Calculated properties

Within optB88-vdW//rev-vdW-DF2, the reaction Ru(dmpd)2* → Ru(dmpd)* + dmpd* on Ru(10-15) precovered with 1.2 dmpd per nm² (1.69 nm² cell, dmpd: 2,4-dimethylpentadienyl) (remark: the same calculation in rev-vdW-DF2 missed its lab check on clean surfaces' barriers; a lower path may have been missed; the saddle is mainly another motion than the bond's breaking; DFT didn't follow the whole path) is found to have a saddle-point energy with respect to the gaseous reactant of -3.06 eV.
Si₂Cl₆(ads) → SiCl₂SiCl₃(ads) + Cl(ads) over Cp-precovered (1.9 per nm²) Ni/Si-terminated NiSi(111) (lateral cell area: 1.54 nm²) was studied in RPBE//rev-vdW-DF2, where its saddle-point energy with respect to the gaseous reactant equals 1.51 eV.
Within RPBE//rev-vdW-DF2, the reaction Rh(C2H4)2(acac)* → Rh(C2H4)(acac)* + C2H4* on Rh(111) precovered with 1.3 acac per nm² (1.57 nm² cell, acac: acetylacetonate) (remark: DFT didn't follow the whole path) is found to have a saddle-point energy with respect to the gaseous reactant of 1.64 eV.
Within RPBE//rev-vdW-DF2, the reaction IrCl(CO)3* → Ir(CO)3* + Cl* on Ir(111) precovered with 6.8 Cl per nm² (1.03 nm² cell) (remark: the barrier may be too high, as the path starts above the reactants' lowest state; the saddle has no imaginary mode on a rigid slab) is found to have a saddle-point energy with respect to the gaseous reactant of 1.37 eV and a transition-state energy relative to that on the clean surface, both referenced to the gas phase of 2.82 eV.
the reaction H2O* → OH* + H* on Mo(321) precovered with 6.3 I per nm² (1.11 nm² cell) was studied in optB88-vdW//rev-vdW-DF2 (remark: the same calculation in rev-vdW-DF2 missed its lab check on clean surfaces' barriers; any barrier to entering the layer is left out), where its saddle-point energy with respect to the gaseous reactant equals -0.17 eV.
Within RPBE//rev-vdW-DF2, the reaction CoCp(CO)2* → Co(CO)2* + (Cp)* on Si-terminated CoSi2(111) precovered with 2.7 N(CH3)2 per nm² (lateral cell area: 1.49 nm²) (remark: a lower path may have been missed; the saddle is mainly another motion than the bond's breaking; DFT didn't follow the whole path) is found to have a saddle-point energy with respect to the gaseous reactant of 1.63 eV.
Ni(CO)₄(ads) → Ni(CO)₃(ads) + CO(ads) on the Si-terminated (111) surface of NiSi₂ at a N(CH₃)₂ precoverage of 2.6 nm⁻² (lateral cell area: 1.15 nm²) was studied in r2SCAN+rVV10//rev-vdW-DF2 (remark: the same calculation in rev-vdW-DF2 missed its lab check on clean surfaces' barriers), where its saddle-point energy with respect to the gaseous reactant equals 0.25 eV.
Within rev-vdW-DF2, the reaction SiCl4* → SiCl3* + Cl* on Si-terminated Mo3Si(110) precovered with 3.0 CO per nm² (1.35 nm² cell) (remark: this method missed its lab check on clean surfaces' barriers; any barrier to entering the layer is left out; DFT didn't follow the whole path) is found to have a saddle-point energy with respect to the gaseous reactant of -0.14 eV.